According to LDA on r2SCAN+rVV10 geometries, a shorted capacitor of wurtzite Al0.67Sc0.33N (0001) between Ti-ended TiN(111) electrodes (8 cation planes thick, ordered alloy with zigzag chains of the rarer cation, rock-salt TiN strained to fit the film, single domain, with In in place of all the outermost cations at its top interface, polarized toward the top interface) (remark: not checked against measurements; the electrode is strained by up to 5.6%; an interface reacted) has a shift in the top-electrode electron injection barrier, referenced to the stoichiometric interface of -0.65 eV.